LAK on r2SCAN geometries predicts that an In atom (neighbours O at 2.02, 2.09, 2.10 and 2.16 Å; nearest metal In at 3.23 Å; 2.33 Å from the defect) at an O vacancy (charge +1; the missing O was bonded to 3 In and 1 Ga; nearest metals In at 2.0 Å, In at 2.3 Å, In at 2.5 Å, Ga at 2.7 Å and Zn at 3.5 Å) in amorphous InGaZnO4 with a low mass density of 4.75 g cm⁻³ (remark: not checked against measurements; a learned potential made the glass; the isotropic part lacks core polarization; this form is never the stable one in HSE06) has a ¹¹⁵In isotropic hyperfine coupling constant of 442 MHz, a principal hyperfine parameter Aii of ¹¹⁵In (smallest in magnitude) of 418 MHz, a principal value of A(¹¹⁵In) with the second-largest magnitude of 422 MHz and a largest-magnitude principal value of the ¹¹⁵In hyperfine tensor of 486 MHz.
DFT (r2SCAN) gives an In atom (neighbours O at 2.05, 2.12, 2.13, 2.13 and 2.32 Å; nearest metal In at 3.35 Å; 3.89 Å from the defect) at an O vacancy holding one H (charge 0; as H on metal; the missing O was bonded to 3 In and 1 Ga; nearest metals Ga at 1.8 Å, In at 2.2 Å, In at 2.4 Å, In at 2.8 Å and Ga at 3.0 Å) in a-In-Ga-O (cation ratio In:Ga = 1:2) (remark: not checked against measurements; a learned potential made the glass; this method's Ga and In couplings were 30 to 70% too small in two measured radicals; the isotropic part lacks core polarization; this form is never the stable one in HSE06) a ¹¹⁵In isotropic hyperfine coupling constant of 83.0 MHz, a principal hyperfine parameter Aii of ¹¹⁵In (smallest in magnitude) of 80.9 MHz, a principal value of A(¹¹⁵In) with the second-largest magnitude of 81.1 MHz and a largest-magnitude principal value of the ¹¹⁵In hyperfine tensor of 87.1 MHz.
DFT (r2SCAN) gives an In atom (neighbours O at 2.05, 2.07, 2.10, 2.10 and 2.34 Å; nearest metal Ga at 3.12 Å; 5.44 Å from the defect) at an O vacancy (charge +1; the missing O was bonded to 3 In and 1 Zn; nearest metals Zn at 1.9 Å, In at 2.0 Å, In at 2.4 Å, In at 2.7 Å and Zn at 3.5 Å) in amorphous InGaZnO_x (In/Ga/Zn molar ratio 2/1/1) (remark: not checked against measurements; a learned potential made the glass; this method's Ga and In couplings were 30 to 70% too small in two measured radicals; the isotropic part lacks core polarization; this form is never the stable one in HSE06) a ¹¹⁵In isotropic hyperfine coupling constant of 48.2 MHz, a principal hyperfine parameter Aii of ¹¹⁵In (smallest in magnitude) of 46.5 MHz, a principal value of A(¹¹⁵In) with the second-largest magnitude of 46.7 MHz and a largest-magnitude principal value of the ¹¹⁵In hyperfine tensor of 51.4 MHz.
HSE06 on r2SCAN geometries gives an In atom (neighbours O at 2.09, 2.09, 2.16 and 2.24 Å; H at 2.23 Å; nearest metal Ga at 2.83 Å; 2.1 Å from the defect) at an O vacancy holding one H (charge 0; as H on metal; the missing O was bonded to 2 In, 1 Ga and 1 Zn; nearest metals In at 2.0 Å, In at 2.1 Å, In at 2.5 Å, Zn at 2.6 Å and Ga at 3.2 Å) in amorphous InGaZnO_x (In/Ga/Zn molar ratio 3/1/1) (remark: not checked against measurements; a learned potential made the glass; this method's Ga and In couplings were 30 to 70% too small in two measured radicals; the isotropic part lacks core polarization; this form is never the stable one in HSE06) a ¹¹⁵In isotropic hyperfine coupling constant of 1404 MHz, a principal hyperfine parameter Aii of ¹¹⁵In (smallest in magnitude) of 1356 MHz, a principal value of A(¹¹⁵In) with the second-largest magnitude of 1358 MHz and a largest-magnitude principal value of the ¹¹⁵In hyperfine tensor of 1497 MHz.